DFT results

formula, space group, case, method, remark, result, measured
3C-AlN, -, "temperature: 300, grain: 20", DFT (r2SCAN), -, "r2SCAN-BTE phonon thermal conductivity at 300 K, maximised over all directions 312.83 W m⁻¹ K⁻¹; κL (avg., isotopically pure, 300 K, r2SCAN-BTE) 313.18 W m⁻¹ K⁻¹; τ_4ph⁻¹/τ_tot⁻¹ for heat-carrying modes (r2SCAN-BTE, T = 300 K) 2.0 %; κ-weighted median phonon MFP (r2SCAN, BTE, 300 K) 170.2 nm; lattice contribution to the thermal conductivity along a at 300 K (Boltzmann transport, r2SCAN functional) 312.83 W m⁻¹ K⁻¹; κL along b at 300 K (r2SCAN, phonon BTE) 312.83 W m⁻¹ K⁻¹", AlN (P63mc): thermal conductivity 170 W/(m K) (packaging material)
MgHf(BO3)2, R-3, temperature: 300, DFT (r2SCAN), -, "r2SCAN-BTE phonon thermal conductivity at 300 K, maximised over all directions 9.98 W m⁻¹ K⁻¹; κL (avg., isotopically pure, 300 K, r2SCAN-BTE) 9.43 W m⁻¹ K⁻¹; τ_4ph⁻¹/τ_tot⁻¹ for heat-carrying modes (r2SCAN-BTE, T = 300 K) 3.8 %; κ-weighted median phonon MFP (r2SCAN, BTE, 300 K) 40.5 nm; lattice contribution to the thermal conductivity along a at 300 K (Boltzmann transport, r2SCAN functional) 9.98 W m⁻¹ K⁻¹; κL along b at 300 K (r2SCAN, phonon BTE) 9.98 W m⁻¹ K⁻¹", -
Al2GeSe, P-4m2, "temperature: 300, grain: 20", r2SCAN+rVV10, -, "r2SCAN-BTE phonon thermal conductivity at 300 K, maximised over all directions 25.11 W m⁻¹ K⁻¹; κL (avg., isotopically pure, 300 K, r2SCAN-BTE) 25.96 W m⁻¹ K⁻¹; τ_4ph⁻¹/τ_tot⁻¹ for heat-carrying modes (r2SCAN-BTE, T = 300 K) 9.0 %; κ-weighted median phonon MFP (r2SCAN, BTE, 300 K) 117.7 nm; lattice contribution to the thermal conductivity along a at 300 K (Boltzmann transport, r2SCAN functional) 25.11 W m⁻¹ K⁻¹; κL along b at 300 K (r2SCAN, phonon BTE) 25.11 W m⁻¹ K⁻¹", -
Tl3ScSi2Te6, "P-31c, #163", temperature: 300, r2SCAN+rVV10, -, "r2SCAN-BTE phonon thermal conductivity at 300 K, maximised over all directions 0.51 W m⁻¹ K⁻¹; κL (avg., isotopically pure, 300 K, r2SCAN-BTE) 0.47 W m⁻¹ K⁻¹; τ_4ph⁻¹/τ_tot⁻¹ for heat-carrying modes (r2SCAN-BTE, T = 300 K) 12.0 %; κ-weighted median phonon MFP (r2SCAN, BTE, 300 K) 20.4 nm; lattice contribution to the thermal conductivity along a at 300 K (Boltzmann transport, r2SCAN functional) 0.51 W m⁻¹ K⁻¹; κL along b at 300 K (r2SCAN, phonon BTE) 0.51 W m⁻¹ K⁻¹", -
SrPt4P6, C2/c, -, DFT (r2SCAN), -, "r2SCAN-BTE phonon thermal conductivity at 300 K, maximised over all directions 15.80 W m⁻¹ K⁻¹", -
AlAsO4, "I41md, #109", "temperature: 300, grain: 20", DFT (r2SCAN), -, "r2SCAN-BTE phonon thermal conductivity at 300 K, maximised over all directions 31.32 W m⁻¹ K⁻¹; κL (avg., isotopically pure, 300 K, r2SCAN-BTE) 28.07 W m⁻¹ K⁻¹; τ_4ph⁻¹/τ_tot⁻¹ for heat-carrying modes (r2SCAN-BTE, T = 300 K) 2.4 %; κ-weighted median phonon MFP (r2SCAN, BTE, 300 K) 78.2 nm; lattice contribution to the thermal conductivity along a at 300 K (Boltzmann transport, r2SCAN functional) 26.40 W m⁻¹ K⁻¹; κL along b at 300 K (r2SCAN, phonon BTE) 26.40 W m⁻¹ K⁻¹", -
K2NiP2, "Cmcm, #63", temperature: 300, DFT (r2SCAN), -, "r2SCAN-BTE phonon thermal conductivity at 300 K, maximised over all directions 2.26 W m⁻¹ K⁻¹; κL (avg., isotopically pure, 300 K, r2SCAN-BTE) 1.62 W m⁻¹ K⁻¹; τ_4ph⁻¹/τ_tot⁻¹ for heat-carrying modes (r2SCAN-BTE, T = 300 K) 13.1 %; κ-weighted median phonon MFP (r2SCAN, BTE, 300 K) 11.5 nm; lattice contribution to the thermal conductivity along a at 300 K (Boltzmann transport, r2SCAN functional) 1.45 W m⁻¹ K⁻¹; κL along b at 300 K (r2SCAN, phonon BTE) 1.13 W m⁻¹ K⁻¹", -
ZnAlAsSe, "Pmn21, #31", -, r2SCAN+rVV10, -, "r2SCAN-BTE phonon thermal conductivity at 300 K, maximised over all directions 16.84 W m⁻¹ K⁻¹", -
Ga3O4, "C2/m, #12", temperature: 300, DFT (r2SCAN), -, "r2SCAN-BTE phonon thermal conductivity at 300 K, maximised over all directions 23.13 W m⁻¹ K⁻¹; κL (avg., isotopically pure, 300 K, r2SCAN-BTE) 14.13 W m⁻¹ K⁻¹; τ_4ph⁻¹/τ_tot⁻¹ for heat-carrying modes (r2SCAN-BTE, T = 300 K) 5.0 %; κ-weighted median phonon MFP (r2SCAN, BTE, 300 K) 86.4 nm; lattice contribution to the thermal conductivity along a at 300 K (Boltzmann transport, r2SCAN functional) 9.60 W m⁻¹ K⁻¹; κL along b at 300 K (r2SCAN, phonon BTE) 23.13 W m⁻¹ K⁻¹", -
BeGeP2, "I-42d, #122", temperature: 300, DFT (r2SCAN), -, "r2SCAN-BTE phonon thermal conductivity at 300 K, maximised over all directions 70.06 W m⁻¹ K⁻¹; κL (avg., isotopically pure, 300 K, r2SCAN-BTE) 80.78 W m⁻¹ K⁻¹; τ_4ph⁻¹/τ_tot⁻¹ for heat-carrying modes (r2SCAN-BTE, T = 300 K) 5.4 %; κ-weighted median phonon MFP (r2SCAN, BTE, 300 K) 519.8 nm; lattice contribution to the thermal conductivity along a at 300 K (Boltzmann transport, r2SCAN functional) 66.47 W m⁻¹ K⁻¹; κL along b at 300 K (r2SCAN, phonon BTE) 66.47 W m⁻¹ K⁻¹", -
LiBe2BO4, Pmn21, temperature: 300, DFT (r2SCAN), -, "r2SCAN-BTE phonon thermal conductivity at 300 K, maximised over all directions 76.26 W m⁻¹ K⁻¹; κL (avg., isotopically pure, 300 K, r2SCAN-BTE) 70.23 W m⁻¹ K⁻¹; τ_4ph⁻¹/τ_tot⁻¹ for heat-carrying modes (r2SCAN-BTE, T = 300 K) 2.8 %; κ-weighted median phonon MFP (r2SCAN, BTE, 300 K) 119.5 nm; lattice contribution to the thermal conductivity along a at 300 K (Boltzmann transport, r2SCAN functional) 64.78 W m⁻¹ K⁻¹; κL along b at 300 K (r2SCAN, phonon BTE) 62.54 W m⁻¹ K⁻¹", -
SrSnTeO6, P312, -, DFT (r2SCAN), -, "r2SCAN-BTE phonon thermal conductivity at 300 K, maximised over all directions 9.95 W m⁻¹ K⁻¹", -
Ba2SbI, "R-3m, #166", temperature: 300, r2SCAN+rVV10, -, "r2SCAN-BTE phonon thermal conductivity at 300 K, maximised over all directions 1.87 W m⁻¹ K⁻¹; κL (avg., isotopically pure, 300 K, r2SCAN-BTE) 1.66 W m⁻¹ K⁻¹; τ_4ph⁻¹/τ_tot⁻¹ for heat-carrying modes (r2SCAN-BTE, T = 300 K) 18.0 %; κ-weighted median phonon MFP (r2SCAN, BTE, 300 K) 16.0 nm; lattice contribution to the thermal conductivity along a at 300 K (Boltzmann transport, r2SCAN functional) 1.87 W m⁻¹ K⁻¹; κL along b at 300 K (r2SCAN, phonon BTE) 1.87 W m⁻¹ K⁻¹", -
MgB2C2, "Cmce, #64", -, DFT (r2SCAN), -, "r2SCAN-BTE phonon thermal conductivity at 300 K, maximised over all directions 34.83 W m⁻¹ K⁻¹; lattice thermal conductivity enhancement on isotopic purification at 300 K (r2SCAN) 12.1 %", -
chalcopyrite AgAlTe2, -, temperature: 300, r2SCAN+rVV10, -, "r2SCAN-BTE phonon thermal conductivity at 300 K, maximised over all directions 1.54 W m⁻¹ K⁻¹; κL (avg., isotopically pure, 300 K, r2SCAN-BTE) 1.51 W m⁻¹ K⁻¹; τ_4ph⁻¹/τ_tot⁻¹ for heat-carrying modes (r2SCAN-BTE, T = 300 K) 26.5 %; κ-weighted median phonon MFP (r2SCAN, BTE, 300 K) 42.9 nm; lattice contribution to the thermal conductivity along a at 300 K (Boltzmann transport, r2SCAN functional) 1.54 W m⁻¹ K⁻¹; κL along b at 300 K (r2SCAN, phonon BTE) 1.54 W m⁻¹ K⁻¹", -
La2SnO5, "Pnma, #62", temperature: 300, DFT (r2SCAN), -, "r2SCAN-BTE phonon thermal conductivity at 300 K, maximised over all directions 7.21 W m⁻¹ K⁻¹; κL (avg., isotopically pure, 300 K, r2SCAN-BTE) 4.69 W m⁻¹ K⁻¹; τ_4ph⁻¹/τ_tot⁻¹ for heat-carrying modes (r2SCAN-BTE, T = 300 K) 9.1 %; κ-weighted median phonon MFP (r2SCAN, BTE, 300 K) 61.7 nm; lattice contribution to the thermal conductivity along a at 300 K (Boltzmann transport, r2SCAN functional) 3.61 W m⁻¹ K⁻¹; κL along b at 300 K (r2SCAN, phonon BTE) 7.21 W m⁻¹ K⁻¹", -
Mg2ZnN2, "I4/mmm, #139", "temperature: 300, grain: 20", DFT (r2SCAN), -, "r2SCAN-BTE phonon thermal conductivity at 300 K, maximised over all directions 47.58 W m⁻¹ K⁻¹; κL (avg., isotopically pure, 300 K, r2SCAN-BTE) 54.58 W m⁻¹ K⁻¹; τ_4ph⁻¹/τ_tot⁻¹ for heat-carrying modes (r2SCAN-BTE, T = 300 K) 5.8 %; κ-weighted median phonon MFP (r2SCAN, BTE, 300 K) 94.5 nm; lattice contribution to the thermal conductivity along a at 300 K (Boltzmann transport, r2SCAN functional) 47.58 W m⁻¹ K⁻¹; κL along b at 300 K (r2SCAN, phonon BTE) 47.58 W m⁻¹ K⁻¹", -
Ba4PdAs2, "Cc, #9", -, r2SCAN+rVV10, -, "r2SCAN-BTE phonon thermal conductivity at 300 K, maximised over all directions 0.92 W m⁻¹ K⁻¹", -
CdAlGe3Si3AsS, R3m, temperature: 300, DFT (r2SCAN), -, "r2SCAN-BTE phonon thermal conductivity at 300 K, maximised over all directions 25.26 W m⁻¹ K⁻¹; κL (avg., isotopically pure, 300 K, r2SCAN-BTE) 22.36 W m⁻¹ K⁻¹; τ_4ph⁻¹/τ_tot⁻¹ for heat-carrying modes (r2SCAN-BTE, T = 300 K) 12.6 %; κ-weighted median phonon MFP (r2SCAN, BTE, 300 K) 74.2 nm; lattice contribution to the thermal conductivity along a at 300 K (Boltzmann transport, r2SCAN functional) 25.26 W m⁻¹ K⁻¹; κL along b at 300 K (r2SCAN, phonon BTE) 25.26 W m⁻¹ K⁻¹", -
BeW6O12, "P1, #1", -, DFT (r2SCAN), -, "r2SCAN-BTE phonon thermal conductivity at 300 K, maximised over all directions 22.83 W m⁻¹ K⁻¹", -
Sn3SeS2, Pnma, temperature: 300, r2SCAN+rVV10, -, "r2SCAN-BTE phonon thermal conductivity at 300 K, maximised over all directions 2.52 W m⁻¹ K⁻¹; κL (avg., isotopically pure, 300 K, r2SCAN-BTE) 1.68 W m⁻¹ K⁻¹; τ_4ph⁻¹/τ_tot⁻¹ for heat-carrying modes (r2SCAN-BTE, T = 300 K) 8.6 %; κ-weighted median phonon MFP (r2SCAN, BTE, 300 K) 23.2 nm; lattice contribution to the thermal conductivity along a at 300 K (Boltzmann transport, r2SCAN functional) 1.11 W m⁻¹ K⁻¹; κL along b at 300 K (r2SCAN, phonon BTE) 2.52 W m⁻¹ K⁻¹", -
KMoF4, "P21/c, #14", temperature: 300, DFT (r2SCAN), without scattering by spins, "r2SCAN-BTE phonon thermal conductivity at 300 K, maximised over all directions 0.98 W m⁻¹ K⁻¹; κL (avg., isotopically pure, 300 K, r2SCAN-BTE) 0.85 W m⁻¹ K⁻¹; lattice contribution to the thermal conductivity along a at 300 K (Boltzmann transport, r2SCAN functional) 0.77 W m⁻¹ K⁻¹; κL along b at 300 K (r2SCAN, phonon BTE) 0.87 W m⁻¹ K⁻¹; c-axis κ_lat at 300 K from first-principles Boltzmann transport (r²SCAN) 0.85 W m⁻¹ K⁻¹", -
B2AsP, "P-42c, #112", -, DFT (r2SCAN), -, "r2SCAN-BTE phonon thermal conductivity at 300 K, maximised over all directions 274.48 W m⁻¹ K⁻¹", -
CuZn2GaS4, "I-42m, #121", temperature: 300, DFT (r2SCAN), -, "r2SCAN-BTE phonon thermal conductivity at 300 K, maximised over all directions 16.11 W m⁻¹ K⁻¹; κL (avg., isotopically pure, 300 K, r2SCAN-BTE) 16.27 W m⁻¹ K⁻¹; τ_4ph⁻¹/τ_tot⁻¹ for heat-carrying modes (r2SCAN-BTE, T = 300 K) 14.0 %; κ-weighted median phonon MFP (r2SCAN, BTE, 300 K) 304.0 nm; lattice contribution to the thermal conductivity along a at 300 K (Boltzmann transport, r2SCAN functional) 16.11 W m⁻¹ K⁻¹; κL along b at 300 K (r2SCAN, phonon BTE) 16.11 W m⁻¹ K⁻¹", -